DFT results

crystal	symmetry	system	functional	remark	result
AlRu	Pm-3m	(5 -1 1) face, unreconstructed, vicinal to Al-ended (100), third lowest-energy edge termination in PBEsol at midway chemical potentials, whose least coordinated atom is Al with 7 neighbours, with 1 fewer Al atom per period than the crystal and its terraces would have	PBEsol	not checked against measurements	surface energy per unit area (chemical potentials midway between the pure elements' limits) 2.13 J/m2
(100) slab in vacuum with 12 cation layers cleaved from bulk rock-salt MgO (space group Fm-3m)	-	bare	PBEsol on r²SCAN+rVV10 geometries	not checked against measurements	surface energy per unit area (mean of both faces) 1.00 J/m2; energy relative to the bulk rock salt (Fm-3m) phase 91.2 meV per cation; magnitude of the vacuum-level offset between the two faces 0.00 eV
freestanding (100)-oriented film of θ-phase Al₂O₃ (C2/m, 6 cation layers thick)	-	indexed on a 11.8 × 2.9 × 5.6 Å cell, bare	HSE06 on r²SCAN+rVV10 geometries	not checked against measurements	surface energy per unit area (mean of both faces) 0.68 J/m2; energy relative to the bulk α (corundum, R-3c) phase 159.2 meV per cation; energy of the crystal that it was cut from relative to the bulk α (corundum, R-3c) phase 44.9 meV per cation; magnitude of the vacuum-level offset between the two faces 0.00 eV
isolated slab with 6 metal-atom layers built from bulk ferroelectric Pca21 ZrO₂ in the (001) orientation	-	polar axis c, with 1 × (O replaced by N on the positive face and O replaced by F on the negative face) per 27 Å² cell	LDA on r²SCAN+rVV10 geometries	not checked against measurements	surface energy per unit area (mean of both faces, relative to the crystal and free HF and NH3 and H2O at 0 K) 2.25 J/m2; energy relative to the bulk monoclinic (P21/c) phase and free HF and NH3 and H2O at 0 K 664.2 meV per cation; E(parent bulk) − E(monoclinic P21/c bulk) 40.1 meV per cation; electron potential energy in vacuum outside the positive polar surface minus that outside the negative one 0.41 eV